{"compound": "TiNbPd4", "space_group": "C2/m", "method": "DFT-PBEsol", "remark": "without LO-TO splitting", "highest zone-center phonon frequency [cm⁻¹]": 265}
{"compound": "LiCu2F4", "space_group": "Fd-3m", "method": "SevenNet-l3i5 (machine-learned potential)", "remark": "without LO-TO splitting", "highest zone-center phonon frequency [cm⁻¹]": 392}
{"compound": "PdAgB2F8", "space_group": "P-3m1", "method": "SevenNet-l3i5 (machine-learned potential)", "remark": "without LO-TO splitting", "highest zone-center phonon frequency [cm⁻¹]": 1049}
{"compound": "Ta8V", "space_group": "I4/mmm", "method": "MACE-MPA-0 (machine-learned potential)", "remark": "without LO-TO splitting", "highest zone-center phonon frequency [cm⁻¹]": 156}
{"compound": "IrTl2BiO8", "space_group": "Cmmm", "method": "SevenNet-l3i5 (machine-learned potential)", "remark": "without LO-TO splitting", "highest zone-center phonon frequency [cm⁻¹]": 658}
{"compound": "RbLiRhF6", "space_group": "P312", "method": "AM05", "remark": "without LO-TO splitting", "highest zone-center phonon frequency [cm⁻¹]": 598}
{"compound": "CB4Cl6O", "space_group": "R3m", "method": "r²SCAN+D3(BJ)", "remark": "without LO-TO splitting", "highest zone-center phonon frequency [cm⁻¹]": 2195}
{"compound": "Ti2Ni4ZnAl", "space_group": "P-3m1", "method": "DFT-PBEsol", "remark": "without LO-TO splitting", "highest zone-center phonon frequency [cm⁻¹]": 390}
{"compound": "La2SiBr2", "space_group": "P-3m1", "method": "rev-vdW-DF2", "remark": "without LO-TO splitting", "highest zone-center phonon frequency [cm⁻¹]": 277}
{"compound": "ScZr4TiPb4", "space_group": "P4/m", "method": "DFT-PBEsol", "remark": "without LO-TO splitting", "highest zone-center phonon frequency [cm⁻¹]": 234}
{"compound": "C18H10Cl2", "space_group": "P-1", "method": "HSE06+D3(BJ)", "remark": "without LO-TO splitting", "highest zone-center phonon frequency [cm⁻¹]": 3236}
{"compound": "Y6TaO12", "space_group": "R-3", "method": "MACE-MPA-0 (machine-learned potential)", "remark": "without LO-TO splitting", "highest zone-center phonon frequency [cm⁻¹]": 719}